Calculated properties

DD-PBE0 on HSE06 geometries predicts that a N–Sn defect pair (N_Si–Sn_Si) in Si (charge 0, spin 1/2, about C3v symmetry, nucleus: Si with 4 Si at 2.35 to 2.37 Å, 7.63 Å from the atom with the most spin, mean of 3 alike) (remark: rough, as it's sensitive to the k-mesh; the isotropic part lacks core polarization) has an isotropic hyperfine constant a(²⁹Si) of -10.9 MHz and a ²⁹Si anisotropic hyperfine parameter b (with A∥ = a + 2b) of -0.48 MHz.
r²SCAN on HSE06 geometries predicts that W on Si's site in 4H-SiC (space group P63mc) (4H polytype, charge 0, spin 1, on the quasi-cubic site of Si, about C3v symmetry, nucleus: Si with 4 C at 1.87 to 1.89 Å, 3.2 Å from the atom with the most spin, mean of 3 alike) (remark: the isotropic part lacks core polarization) has an isotropic hyperfine constant a(²⁹Si) of -31.6 MHz and a ²⁹Si anisotropic hyperfine parameter b (with A∥ = a + 2b) of -1.59 MHz.